Simulation summary

Crystal, Case, Functional, Remark, "log k (base 10, k in s⁻¹) for the surface reaction from the adsorbed state at 250 °C"
"HfO2(-111) (monoclinic, hydroxylated, terminal OH 2.3/nm², bridging OH 2.3/nm²)", "reaction HfCp(NMe2)3 → Hf(C5H5)(NMe2)2* + NMe2* (HfCp(NMe2)3 = (cyclopentadienyl)tris(dimethylamido)hafnium), 10 Pa gas pressure, 1.31 nm² cell", transition-state theory on optB88-vdW//r²SCAN+rVV10, r2SCAN+rVV10 missed its lab check on sticking probabilities; with estimated vibrations, 9.7